Calculated properties

* T-La2CuO4 (103) in No. 139, half a plane of O termination above O and La: r²SCAN specific surface energy 1.00 J/m^2